Calculated properties

We ran binary-encounter-Bethe (BEB) theory on G0W0 levels//ωB97X-D3(BJ) on gaseous HfPh(OMe)3 (name: trimethoxo(phenyl)hafnium) (remark: not checked against measurements) and found that its total electron impact ionisation cross-section at 70 eV is 34.1 Å², its total electron impact ionisation cross-section at 100 eV is 33.3 Å², its total electron impact ionisation cross-section at 200 eV is 26.7 Å², its total electron impact ionisation cross-section at 500 eV is 15.8 Å² and its total electron impact ionisation cross-section at 1000 eV is 9.60 Å².